With GW (G₀W₀@r2SCAN), we obtain for monoclinic Cd2Sn2SbP3 (space group C2) a theoretical band gap of 0.75 eV.
With r2SCAN meta-GGA, we obtain for tetragonal TiRh4Al3 (space group P4/mmm) a theoretical band gap of 0.00 eV.
Calculations on monoclinic Cu2HgF4 (space group C2/c) with HSE06 hybrid DFT yield a theoretical band gap of 0.00 eV.
Calculations on triclinic AgRh2F12 (space group P-1) with HSE06 hybrid DFT yield a theoretical band gap of 1.67 eV.
With HSE06 hybrid DFT, we obtain for triclinic C17H14Cl2O4 (space group P-1) a theoretical band gap of 5.00 eV.
With HSE06 hybrid DFT, we obtain for C40H32N2O4 (space group P-1) a theoretical band gap of 4.80 eV.
Calculations on orthorhombic Rb2HfSeS2 (space group Cmcm) with HSE06 hybrid DFT yield a theoretical band gap of 2.61 eV.
Calculations on orthorhombic MnC2O4·3H2O (space group Pcca) with HSE06 hybrid DFT yield a theoretical band gap of 4.27 eV.